Computed values

a mean-field microkinetic model on optB88-vdW//rev-vdW-DF2 (worse than guessing on published processes) predicts that the Mo(PhEt)2/purge/CH3OH/purge sequence for thermal Mo ALD on Mo(321) (doses: 10 Pa for 2 s then 100 Pa for 10 s, with 5 s purges, PhEt: ethylbenzene) (remark: this model missed its lab check; every site acts as a step edge in the model; the precursor already loosens a ligand as it lands; the model has no sink for the precursor's carbon, so any that stays limits growth; saturation is unsure, as dense layers rebuild the surface; no growth of Mo, with solid C favoured; that may be false, as this functional puts deposition too far uphill) has a net Mo deposition per ALD cycle at 100 °C of 0.00 atoms/nm², a net Mo deposition per ALD cycle at 200 °C of 0.00 atoms/nm² and a net Mo deposition per ALD cycle at 300 °C of 0.00 atoms/nm².

r2SCAN+rVV10 gives the reaction O-Hf(OtBu)3* + H2O → O-Hf(OH)(OtBu)2* + tBuOH (co-reactant's ligand exchange; following O-H* + Hf(OtBu)4 → O-Hf(OtBu)3* + tBuOH; the grafted Hf is bonded to two O of the surface) on hydroxylated monoclinic HfO2(-111), with 2.3 terminal OH and 2.3 bridging OH per nm² (1.31 nm² cell) (remark: the saddle may be that of another motion) a ΔZPE‡ (transition state minus adsorbed state) of -0.01 eV and a ZPE(TS) − ZPE(separated reactants) of 0.11 eV.

r2SCAN meta-GGA gives Fe_B at the B core of the 30° Shockley partial dislocation in BAs (#216) (Burgers vector 1/6⟨112⟩, line along ⟨110⟩, glide plane (111), core structure: glide set, with its core atoms paired along the line, one defect per 13.5 Å of line) (remark: this method missed its lab check in Si; an electronic state is unsure) a binding energy to the dislocation (positive = attractive) at a Fermi level 0.11 eV above the VBM of 1.17 eV and a binding energy to the dislocation (positive = attractive) at a Fermi level 0.7 eV above the VBM of 1.12 eV.

r2SCAN meta-GGA predicts that InN (P63mc) (wurtzite structure, in tension along [10-10], other stresses relaxed) has a deformation energy ΔE at 1% strain in tension of 0.8 meV atom⁻¹, a deformation energy ΔE at 2.5% strain in tension of 4.8 meV atom⁻¹, a deformation energy ΔE at 5% strain in tension of 19.2 meV atom⁻¹, a deformation energy ΔE at 7.5% strain in tension of 43.0 meV atom⁻¹, a deformation energy ΔE at 10% strain in tension of 75.5 meV atom⁻¹ and a deformation energy ΔE at 12.5% strain in tension of 115.8 meV atom⁻¹.

DFT-LDA gives Ce-doped m-HfO2 (P21/c), 6.25 cat% Ce (epitaxial constraint: polar phase (001), biaxial strain +1%, orientation of lowest energy for this phase, 1 SQS, Hf30Ce2O64) (remark: not checked against measurements) a relative energy with respect to the ferroelectric Pca2_1 film of -33.3 meV per formula unit.

TASK predicts that a Ga vacancy near the interface of pseudomorphic Al0.5Ga0.5N on GaN(0001) (3.6 Å into the GaN from interface 1, the Ga face, (0001), of GaN against Al0.5Ga0.5N, at a site bonded to 4 N) (remark: one site in one model; a metastable level in HSE06; a broken-symmetry spin state; the same calculation in HSE06 missed its lab check) has an ε(+1/0) − E_VBM, GaN of 0.06 eV.

ωB97X-D3(BJ) predicts that RhF6 + Ga(CH3)3 → Rh(CH3)F5 + Ga(CH3)2F (gas-phase ligand exchange) (remark: a species has a lower, rearranged form; a species is a high-lying quartet, not what would really form) has a d(Rh–C) of the new bond in the first product of 2.12 Å, a Mayer bond order (MBO) of the newly formed Rh–C bond in the first product of 0.80 and a partial atomic charge (Hirshfeld) on Rh in product 1 of 0.90 e.

r2SCAN+rVV10//rev-vdW-DF2 gives MoBr4 on the Si-terminated (110) surface of Mo5Si3 (remark: the same calculation in rev-vdW-DF2 missed its lab check; some starts fell apart, so it may be short-lived) an adsorption energy ΔE_ads (exothermic negative) of -3.04 eV and a formation energy w.r.t. Mo(s) + HBr(g) + H2(g) of -4.26 eV.

r2SCAN+rVV10 gives a C atom (bonded to 2 H and 2 C; one of 2 alike) of intact adsorbed BuNH2 on hydroxylated monoclinic ZrO2(-111), with 4.5 bridging OH per nm² (coverage 0.75 per nm²) (remark: a bond of the surface opens) an interatomic distance between bonded C and H atoms of 1.10 Å, a length of the shortest carbon–carbon bond of 1.52 Å, a largest bonded C–C distance of 1.53 Å and a z − z(top heavy atom of the adsorbate-free surface) of 2.2 Å.

RPBE on r2SCAN geometries predicts that vacancy-assisted gallium migration in WC (#187) (on the W sublattice, in a pair with one W vacancy) (remark: not checked against measurements) has a solute–vacancy binding enthalpy at 0 K (positive when the pair is bound) of 0.64 eV.

LAK on r2SCAN geometries gives an O atom (bonded to 2 In and 2 Ga; 3.85 Å from the defect) at interstitial H (charge +1; as a hydroxyl; nearest metals Ga at 2.4 Å, Ga at 2.5 Å, In at 2.7 Å, Ga at 2.9 Å and Ga at 3.0 Å) in amorphous 2:3:1 indium-gallium-zinc oxide (remark: such values missed their lab check; a learned potential made the glass) a ¹⁷O quadrupolar coupling constant C_Q of 1.74 MHz.

HISS gives hydrogen-occupied oxygen vacancy (one H) in a-In-Sn-Zn-O, metal atomic ratio In:Sn:Zn = 1:1:1 (averaged across sites) (remark: a learned potential made the glass; not checked against measurements; in r2SCAN it would probably ionise first at some sites) a ΔE‡ of the lowest-barrier hop from H on metal to hydroxyl, defect charge +1 of 1.44 eV and a minimum one-step diffusion barrier for H hopping between metal neighbors in the +1 charge state of 2.18 eV.

HISS predicts that O_i in ordered Hf0.5Zr0.5O2 (#7) (total magnetization (μB): 1 for q = -1, 0 for q = -2) (remark: one charge is never the lowest (negative U); the host also self-traps holes; such barriers missed their lab check, and real ones can be far lower) has a Marcus barrier for hole capture in charge state -2 of 0.02 eV.

B2GP-PLYP-D3(BJ)//ωB97X-D3(BJ) gives the gas-phase dissociative ionization e⁻ + SbCl3(PMe3) → SbCl2(PMe3)⁺ + Cl + 2 e⁻ (remark: not checked against measurements) a thermochemical reaction threshold ΔE(0 K) of 9.12 eV.

r2SCAN+rVV10 gives adsorbed N2 on rutile TiO2(110) after chlorination to 2.6 terminal plus 2.6 bridging Cl per nm² (non-dissociative adsorption, θ = 0.87 nm⁻²) (remark: not checked against measurements; depends on the slab's thickness) an adsorbate binding energy E_b (more negative = stronger binding) of -0.43 eV.

G0W0@r2SCAN + r2SCAN relaxation energies predicts that Co on Al's site in rhombohedral LaAlO3 (R-3c) (remark: less sure for a partly filled d or f shell; r2SCAN misplaces the host's 4f levels; the host's gap may be too narrow; not converged with the cell's size; not checked against measurements) has a donor level (+1/0) above E_v of 1.39 eV.

r2SCAN+rVV10 gives the band of the rock of CH2 bonded to C and Si (mixed with the Si-C stretch of CH2 bonded to C and Si; the lower in wavenumber of 2 such; one mode per cell) at the reacting site after the step O-H* + Si(nPr)Cl3 → O-Si(nPr)Cl2* + HCl on hydroxylated α-Al2O3(0001) surface with 15.3 bridging OH groups per nm² (cell area 1.4 nm²) (remark: such values missed their lab check in r2SCAN+rVV10; the product may have lower forms) a harmonic frequency ω of 745 cm-1.

DFT (PBEsol) predicts that niobium diffusion along the Σ5 (210)[001] symmetric tilt grain boundary in fcc iridium (remark: the same calculation in r2SCAN missed its lab check) has a total activation energy for diffusion along [001] of 3.21 eV.

HSE06 hybrid DFT gives Ir_Ti in antiferrodistortive TiSrO3 (charge +1, spin 1, about C1 symmetry, nucleus: Sr with 12 O at 2.64 to 2.87 Å, 3.4 Å from the atom with the most spin) (remark: some of the distortion may be the host's own; the isotropic part lacks core polarization) a ⁸⁷Sr principal hyperfine coupling constant of smallest magnitude of -0.45 MHz, a principal HFCC A(⁸⁷Sr), intermediate in magnitude of -0.53 MHz and a ⁸⁷Sr principal hyperfine coupling constant of largest magnitude of -1.01 MHz.

rev-vdW-DF2 predicts that the reaction SiHI2* → SiI2* + H* on Ru/Si-terminated CsCl-type RuSi(110) precovered with 10.3 Si per nm² (0.97 nm² cell) (remark: this method missed its lab check on clean surfaces' barriers; the saddle has no imaginary mode on a rigid slab; the barrier may be too low, as DFT didn't follow the whole path) has an activation energy from the adsorbed reactant of 0.51 eV, a transition-state energy relative to the separately adsorbed products of 1.19 eV and a difference in gas-referenced transition-state energy between the covered and clean surfaces (covered − clean) of 0.71 eV.

r2SCAN + T-matrix and Boltzmann transport gives interstitial Al in wurtzite GaN (P63mc) (charge +1, no free-carrier scattering, averaged over directions) (remark: this method missed its lab check on dopants that give free carriers; the defect's scattering is probably a little low) a n_defect for a 10% reduction in κ_L at 300 K of 2.8e+18 per cm³ and a n_defect for a 50% reduction in κ_L at 300 K of 4.4e+19 per cm³.

HSE06 on r2SCAN geometries predicts that MgZnO2 in space group Pmc2₁ doped to 2.6×10²¹ cm⁻³ with Ce on the Zn sublattice (12.5% of sites) (neutral dopants arranged periodically in an ordered alloy, fixed undoped r2SCAN cell, without spin-orbit interaction) (remark: this method missed its lab check) has a computed ΔE_g on doping (host-like band edges) of -0.034 eV.

ωB97M-V/SMD//B3LYP-D4 gives the first intermediate of the wet-etch step in which aqueous H3PO4 breaks the Si-N bond of the silicon nitride cluster SiF3-NHSiH3 (no further explicit waters, etchant at 1 mol/L, associative path; at this point: adduct) a Wiberg index of the scissile Si–N bond to the leaving group of 0.81, an IAO atomic charge at the Si centre of 1.98 e, an IAO partial charge of the leaving nitrogen atom of -1.20 e and a bond order (Wiberg) of the new Si–O linkage of 0.38.

r2SCAN meta-GGA gives an O atom (bonded to 2 Ga and 1 Zn; 3.53 Å from the defect) at an O vacancy holding two H (charge +2; as one H on metal and a hydroxyl; the missing O was bonded to 3 Ga and 1 Zn; nearest metals Ga at 1.8 Å, Ga at 2.0 Å, Ga at 2.4 Å, Zn at 2.7 Å and Ga at 3.5 Å) in amorphous 1:4:1 indium-gallium-zinc oxide (remark: not checked against measurements; a learned potential made the glass; without the cell's charged background, about 0.2 eV higher per unit of positive charge; with the core hole its sign may differ) a ΔE_B(O 1s, initial state) with respect to the pristine-film O average of 0.03 eV and a defect-induced initial-state shift in the O 1s binding energy of the same atom of 0.08 eV.